{"formula": "reaction Mo(CH2CHCH2)Cp(CO)2* → Mo(cyclo[CCHCHCHCH])(CH2CHCH2)(CO)2* + H* on Mo(321) precovered with 10.8 O per nm²", "case": "1.67 nm² cell", "xc": "rev-vdW-DF2", "remark": "this method missed its lab check on clean surfaces' barriers; the barrier may be far too high, as the path may not begin at the reactant's lowest pose; any barrier to entering the layer is left out", "energy of the transition state relative to the gas-phase reactant [eV]": 0.05}
{"formula": "decomposition of surface-bound CH3CH2OH to surface-bound CH3CHOH and H on Rh(111) with 9.9 coadsorbed F atoms per nm²", "case": "1.01 nm² cell", "xc": "r²SCAN+rVV10//rev-vdW-DF2", "remark": "the same calculation in rev-vdW-DF2 missed its lab check on clean surfaces' barriers; any barrier to entering the layer is left out; the slab's lower magnetic state isn't used", "energy of the transition state relative to the gas-phase reactant [eV]": -0.96}
{"formula": "decomposition of surface-bound Ir(CH2CHCH2)3 to surface-bound Ir(CH2CHCH2)2(CH2CHCH) and H on Ir(111) with 7.4 coadsorbed O atoms per nm²", "case": "1.61 nm² cell", "xc": "r²SCAN+rVV10//rev-vdW-DF2", "remark": "the same calculation in rev-vdW-DF2 missed its lab check on clean surfaces' barriers; the barrier may be too low, as DFT didn't follow the whole path; any barrier to entering the layer is left out", "energy of the transition state relative to the gas-phase reactant [eV]": -0.74}
{"formula": "decomposition of surface-bound HCOOH to surface-bound COOH and H on Ru(10-15) with 5.9 coadsorbed C2H5 per nm²", "case": "1.35 nm² cell", "xc": "r²SCAN+rVV10//rev-vdW-DF2", "remark": "the same calculation in rev-vdW-DF2 missed its lab check on clean surfaces' barriers; the layer has a lower arrangement that the search missed; the search may have missed a lower arrangement of the layer; any barrier to entering the layer is left out", "energy of the transition state relative to the gas-phase reactant [eV]": -0.07}
{"formula": "the reaction SiH3N(CH3)2* → N(CH3)2* + SiH3* on Si-terminated CoSi2(111) precovered with 2.7 Me-amd per nm²", "case": "1.49 nm² cell, Me-amd: N,N'-dimethylacetamidinate", "xc": "rev-vdW-DF2", "remark": "this method missed its lab check on clean surfaces' barriers; the layer has a lower arrangement that the search missed; the layer rearranges into a higher form than its reference, and a lower one may exist; only an estimate, as no saddle converged", "energy of the transition state relative to the gas-phase reactant [eV]": 0.72}
{"formula": "NbI5* dissociation into NbI4* and I* on Si-terminated NbSi2(10-12) with 9.8 preadsorbed H atoms per nm²", "case": "1.53 nm² cell", "xc": "r²SCAN+rVV10//rev-vdW-DF2", "remark": "the same calculation in rev-vdW-DF2 missed its lab check on clean surfaces' barriers; the surface itself rearranges; the layer rearranges into a higher form than its reference, and a lower one may exist; any barrier to entering the layer is left out", "energy of the transition state relative to the gas-phase reactant [eV]": -1.98}
{"formula": "dissociation of Rh(CH2CHCH2)(CO)2* into Rh(CH2CHCH2)(CO)* and CO* on the Al/Rh-terminated RhAl(110) surface precovered with 15.8 Rh atoms per nm²", "case": "1.01 nm² cell", "xc": "rev-vdW-DF2", "remark": "this method missed its lab check on clean surfaces' barriers", "energy of the transition state relative to the gas-phase reactant [eV]": -3.58, "energy of the transition state less that on the clean surface, both relative to the gas [eV]": -0.91}
{"formula": "the reaction SiH3Cl* → SiH2Cl* + H* on Ru/Si-terminated CsCl-type RuSi(110) precovered with 13.4 O per nm²", "case": "0.97 nm² cell", "xc": "r²SCAN+rVV10//rev-vdW-DF2", "remark": "the same calculation in rev-vdW-DF2 missed its lab check on clean surfaces' barriers; the layer has a lower arrangement that the search missed; the surface itself rearranges; counts from the reactant's rearranged layer; may include a further rebuilding of the surface", "energy of the transition state relative to the gas-phase reactant [eV]": 1.17}
{"formula": "SiFI3* → SiI3* + F* on the Ni/Si-terminated NiSi(010) surface (lattice parameters b < a < c)", "xc": "RPBE//rev-vdW-DF2", "remark": "it probably has a faster way to split; only an estimate, as no saddle converged; a reactant or product has no intact minimum", "energy of the transition state relative to the gas-phase reactant [eV]": 0.72}
{"formula": "the reaction SiH2Cl2* → SiH2Cl* + Cl* on Si-terminated NiSi2(111) precovered with 1.7 PF3 per nm²", "case": "1.15 nm² cell", "xc": "rev-vdW-DF2", "remark": "this method missed its lab check on clean surfaces' barriers; any barrier to entering the layer is left out; only an estimate, as no saddle converged", "energy of the transition state relative to the gas-phase reactant [eV]": 0.10}
{"formula": "Si2Cl6* dissociation to SiCl2SiCl3* and Cl* on the Co/Si-terminated CoSi(100) surface at a preadsorbed CO coverage of 3.4 nm⁻²", "case": "1.17 nm² cell", "xc": "RPBE//rev-vdW-DF2", "remark": "any barrier to entering the layer is left out", "energy of the transition state relative to the gas-phase reactant [eV]": 1.18}
{"formula": "elementary step RuCl2(CO)3* ⟶ RuCl2(CO)2* + CO* on RuAl(100) (Al termination) precovered with 3.7 C2H5/nm²", "case": "1.07 nm² cell", "xc": "rev-vdW-DF2", "remark": "this method missed its lab check on clean surfaces' barriers", "energy of the transition state relative to the gas-phase reactant [eV]": -2.61}
{"formula": "the reaction Si3H8* → SiH3SiH2* + SiH3* on Si-terminated tetragonal MoSi2(112) precovered with 8.1 Cl per nm²", "case": "1.24 nm² cell", "xc": "optB88-vdW//rev-vdW-DF2", "remark": "the same calculation in rev-vdW-DF2 missed its lab check on clean surfaces' barriers; the layer has a lower arrangement that the search missed; the surface itself rearranges; the layer rearranges into a higher form than its reference, and a lower one may exist; may include a further rebuilding of the surface; DFT didn't follow the whole path", "energy of the transition state relative to the gas-phase reactant [eV]": 2.48, "energy of the transition state less that on the clean surface, both relative to the gas [eV]": 2.49}
{"formula": "reaction Ni(dmap)2* → Ni(dmap)* + dmap* on Al/Ni-terminated NiAl(110) precovered with 1.8 dmap per nm²", "case": "1.64 nm² cell, dmap: 1-dimethylamino-2-propoxide", "xc": "optB88-vdW//rev-vdW-DF2", "remark": "the same calculation in rev-vdW-DF2 missed its lab check on clean surfaces' barriers; the layer rearranges into a higher form than its reference, and a lower one may exist; the search may have missed a lower arrangement of the layer; any barrier to entering the layer is left out; DFT didn't follow the whole path", "energy of the transition state relative to the gas-phase reactant [eV]": -0.22}
{"formula": "reaction Ni(CO)4* → Ni(CO)3* + CO* on Ni-terminated δ-Ni2Si(100) (axes b < a < c) precovered with 5.7 CH3 per nm²", "case": "1.05 nm² cell", "xc": "r²SCAN+rVV10//rev-vdW-DF2", "remark": "the same calculation in rev-vdW-DF2 missed its lab check on clean surfaces' barriers; the layer rearranges into a higher form than its reference, and a lower one may exist; the saddle is mainly another motion than the bond's breaking", "energy of the transition state relative to the gas-phase reactant [eV]": -1.23}
{"formula": "reaction Zr(N(CH3)2)3(Cp)* → Zr(CH3NCH2)(N(CH3)2)2(Cp)* + H* on Al-terminated D023-ZrAl3(110)", "xc": "RPBE//rev-vdW-DF2", "energy of the transition state relative to the gas-phase reactant [eV]": 1.50}